Computed values

Calculations on interstitial vanadium inside the layer in free-standing monolayer 2H-MoTe2 with HSE06 (remark: the defect holds the carrier little better than the perfect sheet does; such values missed their lab check) yield a transition level ε(0/-1) measured from the VBM of 1.44 eV, a transition level ε(0/-1) measured down from the CBM of 0.13 eV, an absolute (0/-1) transition level (vacuum level = 0) of -3.78 eV, a transition level ε(-1/-2) measured from the VBM of 1.87 eV, a transition level ε(-1/-2) measured down from the CBM of -0.30 eV and an absolute (-1/-2) transition level (vacuum level = 0) of -3.35 eV. Calculations on N_O in low-density a-InGaZnO4 (5.24 g/cm³) (O site originally coordinated by two Zn at 1.86 and 1.89 Å and one In at 2.05 Å) with HSE06 (remark: a learned potential made the glass; not checked against measurements, and a related check on crystals missed; one site in one model) yield a transition level ε(+1/-1) measured from the VBM of 1.59 eV. With DD-r2SCAN, we obtain for C on Si's site next to interstitial Cu in diamond cubic Si in Fd-3m (net spin 0 μB at charge +1 and 1 μB at charge 0) (remark: one charge is never the lowest (negative U); the pair isn't bound at some charges) a transition level ε(+1/0) measured from the VBM of 0.92 eV and a transition level ε(+1/0) measured down from the CBM of 0.23 eV. With rev-vdW-DF2, we obtain for Re on Mo's site in free-standing monolayer MoSSe (Janus 2H) (remark: such values missed their lab check) a transition level ε(+1/0) measured from the VBM of 1.13 eV, a transition level ε(+1/0) measured down from the CBM of 0.49 eV, an absolute (+1/0) transition level (vacuum level = 0) of -4.73 eV, a transition level ε(0/-1) measured from the VBM of 1.83 eV, a transition level ε(0/-1) measured down from the CBM of -0.21 eV and an absolute (0/-1) transition level (vacuum level = 0) of -4.03 eV. Calculations on an interstitial W atom in zinc blende GaSb with DD-RSH-CAM (remark: an unsure finite-size correction; a lower state may be missing; spin-orbit coupling matters here, and is left out; less sure for a partly filled d or f shell; this method missed its lab check) yield a transition level ε(+1/0) measured from the VBM of 0.53 eV and a transition level ε(+1/0) measured down from the CBM of 0.48 eV. Calculations on a Ga-on-B substitution in h-BN with G0W0 from r2SCAN + r2SCAN+rVV10 relaxation energies (remark: may be too deep; the host's gap may be too narrow; not converged with the cell's size; not checked against measurements) yield a transition level ε(0/-2) measured from the VBM of 5.13 eV. Calculations on an interstitial Mg atom in cubic Sc2O3 with G0W0 from r2SCAN + r2SCAN relaxation energies (remark: a lower state may be missing; the carriers may be the host's own; the host's gap may be too narrow; the carriers probably lie mostly on the host's atoms; not converged with the cell's size; not checked against measurements) yield a transition level ε(+2/+1) measured from the VBM of 5.33 eV. With DD-r2SCAN, we obtain for a C interstitial in 4H-SiC (total spin moment of 1 μB in the +1 charge state and 2 μB in the 0 charge state) (remark: the spin is unsure) a transition level ε(+1/0) measured from the VBM of 1.60 eV and a transition level ε(+1/0) measured down from the CBM of 1.90 eV. Calculations on a Ca-on-Hf substitution in monoclinic HfO2 (total spin moment of 1 μB in the -1 charge state and 0 μB in the -2 charge state) with HSE06 (remark: one charge is never the lowest (negative U)) yield a transition level ε(-1/-2) measured from the VBM of 0.91 eV and a transition level ε(-1/-2) measured down from the CBM of 4.81 eV. Calculations on the vacancy-F pair (V_O–F_O) in baddeleyite (ZrO2) (lowest-energy configuration for each charge state) with HSE06 (remark: not checked against measurements) yield a transition level ε(0/-1) measured from the VBM of 5.09 eV, a rate of change with pressure of ET − EV for the (0/-1) level of 6 meV/GPa and a pressure derivative of the (0/-1) level depth below the conduction-band minimum of -9 meV/GPa. Calculations on Y-for-W substitution in a freestanding 2H-phase WS2 monolayer with dielectric-dependent range-separated hybrid r2SCAN (remark: such values missed their lab check) yield a transition level ε(+1/0) measured from the VBM of 0.27 eV, a transition level ε(+1/0) measured down from the CBM of 2.66 eV, an absolute (+1/0) transition level (vacuum level = 0) of -6.16 eV, a transition level ε(0/-1) measured from the VBM of 1.27 eV, a transition level ε(0/-1) measured down from the CBM of 1.65 eV and an absolute (0/-1) transition level (vacuum level = 0) of -5.16 eV. Calculations on a vacancy of Se in free-standing monolayer WSSe (Janus 2H) with r2SCAN+rVV10 + SOC (remark: such values missed their lab check) yield a transition level ε(0/-1) measured from the VBM of 1.40 eV, a transition level ε(0/-1) measured down from the CBM of 0.18 eV and an absolute (0/-1) transition level (vacuum level = 0) of -4.02 eV. Calculations on an As-on-Si substitution in low quartz (SiO2) (lowest-energy configuration for each charge state) with r²SCAN (remark: not checked against measurements) yield a transition level ε(+1/-1) measured from the VBM of 3.44 eV, a rate of change with pressure of ET − EV for the (+1/-1) level of 84 meV/GPa and a pressure derivative of the (+1/-1) level depth below the conduction-band minimum of 9 meV/GPa. Calculations on an interstitial Ti atom in rhombohedral perovskite LaAlO3 with r2SCAN with HSE06 band edges (remark: a lower state may be missing; less sure for a partly filled d or f shell; r2SCAN misplaces the host's 4f levels; the host's gap may be too narrow) yield a transition level ε(+2/+1) measured from the VBM of 3.64 eV, a transition level ε(+2/+1) measured down from the CBM of 1.68 eV, a transition level ε(+1/0) measured from the VBM of 4.77 eV and a transition level ε(+1/0) measured down from the CBM of 0.55 eV. Calculations on interstitial Rh in α-Al2O3 in R-3c (net spin 0 μB at charge -1 and 1 μB at charge -2) with HISS (remark: the same atoms are lower as another defect; this method missed its lab check) yield a transition level ε(-1/-2) measured from the VBM of 8.51 eV and a transition level ε(-1/-2) measured down from the CBM of 0.93 eV. With r²SCAN, we obtain for a Co-on-Al substitution in wurtzite AlN (lowest-energy configuration for each charge state) (remark: not checked against measurements) a transition level ε(+1/0) measured from the VBM of 0.56 eV, a rate of change with pressure of ET − EV for the (+1/0) level of 3 meV/GPa and a pressure derivative of the (+1/0) level depth below the conduction-band minimum of 39 meV/GPa.